r2SCAN+D3(BJ) run on Nb2Pt2S7Te (space group Pm) finished: mean Pt-site bond distance (CN = 6) = 2.466 Å
DFT-PBEsol run on Ge3 Pt1 S1 Se3 (space group #8) finished: mean Pt-site bond distance (CN = 6) = 2.580 Å
r2SCAN+D3(BJ) run on Nb1 Pt1 S6 Ta1 (space group #8) finished: mean Pt-site bond distance (CN = 6) = 2.386 Å
rev-vdW-DF2 run on Hf2 Pt1 S4 Se2 (space group #8) finished: mean Pt-site bond distance (CN = 6) = 2.463 Å